r2SCAN+rVV10 run on monoclinic GaCdAgS3 in Cm finished: ΔHf = -0.65 eV per atom
DFT (r2SCAN) run on monoclinic Ta2FeS6 in Cm finished: ΔHf = -0.94 eV per atom
DFT (r2SCAN) run on LaTh3Bi4 in Cmmm finished: ΔHf = -0.90 eV per atom
r2SCAN+rVV10 run on orthorhombic InHo4Se2 in Cmcm finished: ΔHf = -1.34 eV per atom